CaPbTi<sub>2</sub>O<sub>6</sub> in Amm2 was studied in PBE, where its energy relative to the I4mm structure equals -19.85 meV/atom.

Within r²SCAN, rock-salt SnP in Fm-3m (remark: doubtful: it includes the strain energy of another functional's geometry) is found to have an energy relative to the I4mm structure of 5.31 meV/atom.

Within rSCAN, ordered PbZr<sub>0.5</sub>Ti<sub>0.5</sub>O<sub>3</sub> in R3m (remark: doubtful: it includes the strain energy of another functional's geometry) is found to have an energy relative to the I4mm structure of -0.13 meV/atom.